r2SCAN gives substitutional carbon in diamond-cubic germanium (at the experimental lattice parameters, charge state 0) (remark: such values missed their lab check; one k-point can split like atoms by about 0.3 eV) a mean initial-state Ge 2p binding energy shift of 4 atoms at 2.1 Å from the defect centre, relative to the pristine crystal of 0.43 eV, a mean initial-state Ge 2p binding energy shift of 11 atoms at 3.9 Å from the defect centre, relative to the pristine crystal of 0.04 eV and a mean initial-state Ge 2p binding energy shift of 4 atoms at 4.7 Å from the defect centre, relative to the pristine crystal of -0.07 eV.